{"compound": "clean m-ZrO2(-111)", "system": "reacted AlCl3 (split into AlCl2 (on O and Zr) and Cl (on Zr)), coverage 0.75 × 10¹⁴ cm⁻²", "method": "r²SCAN on r²SCAN+rVV10 geometries", "remark": "other products may be lower", "vacuum level with the adsorbate relative to that of the adsorbate-free surface [eV]": 0.84}